- amorphous organosilicate dielectric (SiCOH) averaging 0.67 methyl groups per silicon atom (simulated as Si27C18O45H54), one NO molecule, bottleneck of one cell, d(center–nearest atom) = 1.74 Å in the unperturbed host, guest–host d_min = 2.51 Å for O···H: transition-state theory on r2SCAN+rVV10 (remark: not checked against measurements; the glass is a bond-switching model; the search can miss sites where the gas takes an electron or reacts; what the saddle joins is unconfirmed; the top is approximate, as no saddle converged; uncertain by an order of magnitude or more; a real film may be far more permeable) decadic logarithm of the gas permeability coefficient in mol·m⁻¹·s⁻¹·Pa⁻¹ for that cell at infinite dilution and 25 °C -13.3, decadic logarithm of the gas permeability coefficient in mol·m⁻¹·s⁻¹·Pa⁻¹ for that cell at infinite dilution and 200 °C -13.6, decadic logarithm of the gas permeability coefficient in mol·m⁻¹·s⁻¹·Pa⁻¹ for that cell at infinite dilution and 400 °C -13.7
- rutile-phase TiO2 containing 4 La in place of Ti and 2 vacant O sites per 8 formula units, lowest arrangement found, stress-free, space group Cc: r2SCAN+rVV10 (remark: not checked against measurements; the rutile cell is probably only metastable; the rutile cell is partly reconstructed) mean La–X distance (X = bonded atom) 2.432 angstrom, shortest bond distance involving lanthanum 2.266 angstrom, ECN of La 6, Δr_max(La) from the ideal site 0.70 angstrom, mean Ti–X distance (X = bonded atom) 1.893 angstrom, shortest bond distance involving titanium 1.769 angstrom
- gas-phase reaction BMe2(OiPr) → BMe2 + OiPr: CCSD(T)//PBE0-D3(BJ) (remark: not checked against measurements) DH_298 (bond dissociation enthalpy) 581.3 kJ/mol
- dissociative (e,2e) reaction of gas-phase CoCl(NH2) leading to neutral Co(NH2) and the Cl⁺ ion: CCSD(T)//ωB97X-D3(BJ) (remark: not checked against measurements) thermochemical threshold at 0 K 17.50 eV
- perovskite-type SrTiO3 in which calcium replaces 4 of the strontium atoms in 8 formula units, one quasi-random cell, (001) film clamped to the lattice of SrVO3, space group Pm, pseudocubic axes a ≤ b: r2SCAN+rVV10 (remark: not checked against measurements; the perovskite cell's tilts and polarity may come from its cation order; for one orientation of the dopants; the cell is polar, so this may be a frozen ferroelectric's response; omits the quantum motion that keeps real SrTiO3 non-polar; includes local shifts around the defects) ionic contribution to the polarization based on formal charges 18.0 μC/cm2
- the reaction chd* → cyclo[CH2CHCHCHCHCH]* + H* on Si-terminated tetragonal WSi2(112), chd: 1,3-cyclohexadiene: rev-vdW-DF2 (remark: not checked against measurements) reaction energy with each species adsorbed separately 0.03 eV
- Si(CH3)(OH)/W(110): rev-vdW-DF2 q_Bader(ads) -0.27 e, ΔΦ_ads at an area of 1.14 nm² per adsorbate -0.43 eV, ω_max of the adsorbate (harmonic) 3572 cm-1
- Al (Fm-3m), B step (close-packed, with a triangular microfacet) on the (111) surface, unreconstructed, one layer high, from the vicinal (553) surface with terraces 10.7 Å wide: PBEsol E_step(unrelaxed) − E_step(relaxed) per step period 38 meV, number of extra broken bonds per step period relative to the terraces (3.41 Å cutoff) 2, periodicity L along the step direction 2.84 angstrom, h_step 2.32 angstrom
- ScAl7N8 (Cm, #8), Co(i), ordered alloy, chemical potentials referenced to the elemental phases: r2SCAN with HSE06 band edges (remark: a lower state may be missing; not checked against measurements) formation energy with the Fermi level at midgap 4.18 eV, stable charge state q at midgap EF 1 e
- amorphous In-Zn-O with In:Zn = 1:3, O atom (bonded to 2 In and 2 Zn; 3.24 Å from the defect) at an O vacancy (charge 0; the missing O was bonded to 2 In and 2 Zn; nearest metals In at 1.4 Å, Zn at 2.1 Å, In at 2.7 Å, Zn at 3.2 Å and Zn at 3.3 Å): r²SCAN (remark: not checked against measurements; a learned potential made the glass; includes a lasting rearrangement of the glass; with the core hole its sign may differ) initial-state O 1s core-level binding energy shift relative to the O average in the defect-free film 0.54 eV, O 1s binding energy shift in the initial-state approximation, relative to the same atom without the defect -0.04 eV
- gas-phase reaction PH2F → PH2 + F: a collision-limit estimate on r2SCAN-D4//PBE0-D3(BJ) (remark: not checked against measurements) log10 of an upper bound on the high-pressure rate constant in s⁻¹ at 200 °C -32.9, log10 of an upper bound on the high-pressure rate constant in s⁻¹ at 300 °C -24.2, log10 of an upper bound on the high-pressure rate constant in s⁻¹ at 400 °C -18.1
- a (001) superlattice of anatase TiO2 and HfO2, 2 and 2 cation planes in turn, stress-free, space group P21/m: r2SCAN+rVV10 (remark: not checked against measurements) ECN of Ti 5.7, Δr_max(Ti) from the ideal site 0.17 angstrom, Δr_max(O) from the ideal site 0.25 angstrom
- bare Ru(0001), surface Ru atom (bonded to 12 Ru; 2.0 Å below the surface's top heavy atom; one of 16 alike): r2SCAN ΔSCF on r2SCAN+rVV10 geometries Fermi-referenced Ru 3d5/2 XPS binding energy calibrated to a single measured peak 280.16 eV, Ru 3d5/2 chemical shift referenced to the substrate's own Ru 3d5/2 line 0.17 eV, Ru 3d5/2 BE shift from the substrate line (initial-state part only) 0.19 eV, final-state contribution to the Ru 3d5/2 core-level shift relative to the substrate peak -0.02 eV
- polar orthorhombic (Pca21) Hf0.5Zr0.5O2 with Ce on 12.5% of the cation sites, mechanically free, single SQS configuration Hf14Zr14Ce4O64, uniform polarization flip, spacer layers turn polar and polar layers turn into spacers: r2SCAN+rVV10 mean anion displacement between the two polarization states, relative to the cations 0.536 angstrom, mean effective charge of an anion over its switching displacement -1.94 e
- SiO2 (amorphous, dried, strained and exposed Si sites, 1.4 free OH/nm²), band of the O-H stretch of OH bonded to Si (one mode per cell) at the reacting site before the step O-H* + HfCl4 → O-HfCl3* + HCl, simulation cell of 1.5 nm²: rev-vdW-DF2 (remark: not checked against measurements; one small patch, and a learned potential made the glass) integrated IR absorption intensity per cell, polarised along the surface normal 5.3 km/mol
- gas-phase reaction [SnBr4]2 → 2 SnBr4: r2SCAN-D4//PBE0-D3(BJ) (remark: the dimer is a loose pair) enthalpy change of dissociation at 298 K 10.6 kJ/mol
- TiN(111), with a full layer of O in the places of the next N, after adsorbing 3.2 Cl per nm², reaction 1/2 Cl2(g) → Cl(surface), 0.93 nm² cell: r2SCAN+rVV10 (remark: not checked against measurements; a rebuilt layer, which a real surface needn't reach) avg. reaction energy, zero to current coverage -2.17 eV
- amorphous Si3N4 surface with 4.3 NH2 nm⁻² and 4.3 NH nm⁻², reaction BuSH → SBu* + H* (by S-H scission, opening one of the surface's Si-N bonds; BuSH = butanethiol), supercell area of 1.16 nm²: optB88-vdW//r2SCAN+rVV10 (remark: r2SCAN+rVV10 missed its lab check on barriers; its edge-sharing tetrahedra may be unusually reactive; one patch of a glass that a learned potential made; the slab has a lower form) activation energy Ea referenced to the adsorbed state 0.76 eV, TS energy relative to separated reactants -0.11 eV
- wz-AlN:Zn,V with 4.17% Zn and 2.08% V as percentages of all cation sites, cell and ions relaxed to zero stress, single Al45Zn2VN48 SQS cell: r²SCAN static dielectric constant in the c-plane, strain-clamped 8.31, c-axis static dielectric constant, strain-clamped 9.96
- amorphous InGaZnO4 (cooled at 3 K/ps), O atom (bonded to 2 Ga and 1 Zn; 3.61 Å from the defect) at interstitial H (charge +1; as a hydroxyl; nearest metals Ga at 2.3 Å, Zn at 2.4 Å, Zn at 2.5 Å, Ga at 2.6 Å and Zn at 3.2 Å): LAK on r2SCAN geometries (remark: such values missed their lab check; a learned potential made the glass) ¹⁷O quadrupole coupling constant (C_Q) 4.72 MHz
- dissociation of ScCl3(CO)⁺ into ScCl3 and CO⁺ in the gas phase: ωB97M-V//ωB97X-D3(BJ) (remark: not checked against measurements) fragmentation energy at 0 K 4.23 eV
- CF2C(O)CC(CF)O* dissociation into CF2C(O)CCO* and CF* on Cu(111): RPBE//rev-vdW-DF2 (remark: not checked against measurements) reaction energy with each species adsorbed separately -0.14 eV
- an intermediate of the gas-phase reaction SiCl(CH3)3 + Si(NH2)(OSiH3)3 → Si(CH3)3(NH2) + SiCl(OSiH3)3, singlet, whose only reacting bonds are the old Si-N and the new Si-N; second reactant: a molecular model of an amino group on oxide; surface modeled: silicon oxynitride: ωB97X-D3(BJ) Si–Cl separation for the bond created by the reaction 3.34 angstrom, Si-Cl Mayer bond order (bond formed by the reaction) 0.14
- amorphous Ta2O5 with 4.7 OH per nm², reaction [C6H6N]* + MoCl5 → Cl* + [C6H6N]MoCl4* at a full inhibitor layer of aniline (bound by aniline + OH* → C6H6N* + H2O; 3.9 per nm²), 1.27 nm² cell: rev-vdW-DF2//r2SCAN+rVV10 (remark: not checked against measurements; in the adsorbed product the ligand only bridges to the surface; one patch of a glass that a learned potential made; the slab has a lower form) ΔEr for forming the adsorbed products from the non-interacting reactants -0.21 eV
- diamond cubic silicon (Fd-3m, #227), Au(i), total magnetic moment 1 μB for q = 0 and 0 μB for q = -1, metastable configuration at q = 0: HISS (remark: one charge is never the lowest (negative U); the carrier changes its orbital on the way; one vibration describes it poorly; from an extrapolated curve; such barriers missed their lab check, and real ones can be far lower) non-radiative electron-capture barrier by Marcus theory, starting from charge state 0 0.01 eV
- α-gallium(III) nitride, Li(i), defect charge +1, concentration 1e20 cm⁻³, carrier-phonon scattering not included: r2SCAN + T-matrix and Boltzmann transport (remark: this method missed its lab check on dopants that give free carriers; the defect's scattering is probably a little low) average phonon-defect scattering rate at 1 THz due to force-constant changes only 0.020 ns⁻¹, average phonon-defect scattering rate at 1.5 THz due to force-constant changes only 0.10 ns⁻¹, average phonon-defect scattering rate at 2 THz due to force-constant changes only 0.35 ns⁻¹, average phonon-defect scattering rate at 3 THz due to force-constant changes only 2.3 ns⁻¹, average phonon-defect scattering rate at 4 THz due to force-constant changes only 15 ns⁻¹, average phonon-defect scattering rate at 6 THz due to force-constant changes only 54 ns⁻¹
- one Cl atom replacing one O atom in amorphous In-Ga-Zn oxide (In:Ga:Zn atomic ratio 2:3:1), O site, d(Ga–O) = 1.84, 1.85 Å and d(In–O) = 2.16 Å in the defect-free cell: DD-PBE0 (remark: a learned potential made the glass; not checked against measurements; one site in one model) reaction energy for filling the oxygen vacancy with ½Cl2 (charge state 0 → +1, Fermi level at the CBM, negative if favorable) -1.50 eV, reaction energy for filling the oxygen vacancy with ½Cl2 (charge state +2 → +1, Fermi level at the CBM, negative if favorable) -2.76 eV
- Pca2_1 Hf0.5Zr0.5O2:Si with 3.12% Si on the cation sublattice and 1.56% uncompensated O vacancies on the O sublattice, fully relaxed, one Zr16Hf15SiO63 SQS, uniform switching through the tetragonal P4_2/nmc structure: HSE06 on r2SCAN+rVV10 geometries computed band gap (at the transition state) 3.74 eV
- am-Al2O3 with 7.2 F per nm² of surface, reaction Al* + 3 F* + HI(g) → Al vacancy + AlF2I(g) + HF(g) at a top Al atom (originally bonded to 2 O and 2 F), cell area 1.11 nm²: HSE06-D3(BJ)//r2SCAN+rVV10 (remark: r2SCAN+rVV10 missed its lab check on which materials etch; one patch of a glass that a learned potential made; the surface is metastable, as it has a lower form) overall reaction energy per removed atom 3.43 eV
- H2O2-mediated oxidation of the Ge–Ge bond of Ge(SiH3)2(OH)-GeH3 (a molecular model of SiGe) in water, one-step oxidation, [etchant] = 1 M, 3 extra explicit H2O: PBE0-D3(BJ)/SMD//B3LYP-D4 (remark: this method missed its lab check; the change with temperature is unreliable; B3LYP-D4 and ωB97M-V disagree, so the saddle may be misplaced; ωB97M-V's barriers for Ge and SiGe are far above those from measured etch rates) base-10 logarithm of the per-bond Eyring rate in s⁻¹ at 80 °C and an etchant concentration of 1 mol L⁻¹ -9.0
- amorphous In-Ga-Zn-O (In:Ga:Zn = 4:2:3), In atom (neighbours O at 2.09, 2.11, 2.15, 2.17 and 2.23 Å; nearest metal Ga at 3.09 Å; 3.63 Å from the defect) at interstitial H (charge 0; as H on metal; nearest metals Zn at 1.7 Å, In at 2.4 Å, Zn at 3.0 Å, In at 3.2 Å and Zn at 3.2 Å): LAK on r2SCAN geometries (remark: a learned potential made the glass; the structure isn't a minimum in HSE06; this form is never the stable one in HSE06) s-channel spin population in the atom's projector augmented-wave sphere -0.002 electrons, p-orbital spin population in the atom's PAW sphere -0.001 electrons, on-site d spin population (PAW sphere) 0.001 electrons
- monoclinic zirconium oxide, Al(Zr), charge +1, spin 1, about C1 symmetry, nucleus: Zr with 7 O at 2.03 to 2.28 Å, 2.28 Å from the atom with the most spin: HSE06 (remark: a lower, rearranged state exists; the isotropic part is numerically unsure by about 3 MHz; the isotropic part lacks core polarization) A(⁹¹Zr) principal value (smallest in magnitude) 8.43 MHz, intermediate-magnitude principal value of the ⁹¹Zr hyperfine tensor 9.35 MHz, largest-magnitude principal value of the ⁹¹Zr hyperfine tensor 10.4 MHz